Computed values

crystal, space group, theory, result, experiment
Be₂Zn₃Se₅, #160, DFT (r2SCAN), density 4.924 g/cm³; mean distance to the nearest neighbour 2.332 Å; lattice constant a 3.862 Å; lattice constant c 47.71 Å; mean distance from the Be site to its 4 nearest neighbours 2.308 Å, -
HfTaCu, #129, DFT (r2SCAN), density 13.45 g/cm³; mean distance to the nearest neighbour 2.732 Å; lattice constant a 3.165 Å; lattice constant c 10.43 Å; mean distance from the Ta site to its 14 nearest neighbours 2.956 Å, -
AsSbSeTe2, C2/m, r2SCAN+D3(BJ), density 6.135 g/cm³; mean distance to the nearest neighbour 2.821 Å; lattice constant a 20.16 Å; lattice constant b 4.075 Å; lattice constant c 7.050 Å; β of the conventional cell 97.04 °, -
ZnTe, P63/mmc, DFT (r2SCAN), density 6.766 g/cm³; mean distance to the nearest neighbour 2.872 Å; lattice constant a 4.053 Å; lattice constant c 6.660 Å; mean distance from the Zn site to its 6 nearest neighbours 2.872 Å, "ZnTe (zincblende, F-43m): density = 5.636 g/cm³"
Pb₄Ir₂Pt₂C₃N, #69, DFT (r2SCAN), density 11.96 g/cm³; mean distance to the nearest neighbour 2.169 Å; lattice constant a 7.567 Å; lattice constant b 7.677 Å; mean distance from the Pb site to its 4 nearest neighbours 2.745 Å, -
CuAlBr4, I-4, DFT-PBEsol, density 3.958 g/cm³; mean distance to the nearest neighbour 2.341 Å; lattice constant a 5.746 Å; lattice constant c 10.42 Å; mean distance from the Br site to its 2 nearest neighbours 2.373 Å, -
Ta₂RuCN₂, #6, DFT (r2SCAN), density 12.14 g/cm³; mean distance to the nearest neighbour 2.022 Å; lattice constant a 5.032 Å; lattice constant b 2.923 Å; lattice constant c 5.261 Å; β of the conventional cell 117.2 °, -
TaNb3As4P4, P1, DFT (r2SCAN), density 7.107 g/cm³; mean distance to the nearest neighbour 2.548 Å; lattice constant a 4.844 Å; lattice constant b 6.689 Å; lattice constant c 7.043 Å; mean distance from Nb to its 11 nearest neighbours 2.805 Å, -
Pb₃Zn₃TeSe₅, #8, rVV10, density 6.061 g/cm³; mean distance to the nearest neighbour 2.648 Å; lattice constant a 7.178 Å; lattice constant b 12.43 Å; lattice constant c 8.561 Å; β of the conventional cell 105.9 °, -
Mg₄OTe₃, #160, DFT (r2SCAN), density 3.689 g/cm³; mean distance to the nearest neighbour 2.491 Å; lattice constant a 4.276 Å; lattice constant c 42.30 Å; mean distance from the O site to its 4 nearest neighbours 2.359 Å, -
Hf₆VMoSi₄, #12, DFT (r2SCAN), density 10.65 g/cm³; mean distance to the nearest neighbour 2.772 Å; lattice constant a 8.698 Å; lattice constant b 7.321 Å; lattice constant c 6.867 Å; β of the conventional cell 108.4 °, -
TiV₃Ru₄, #229, DFT (r2SCAN), density 9.145 g/cm³; mean distance to the nearest neighbour 2.613 Å; lattice constant a 6.034 Å; mean distance from V to its 8 nearest neighbours 2.613 Å; mean distance from Ti to its 8 nearest neighbours 2.613 Å, -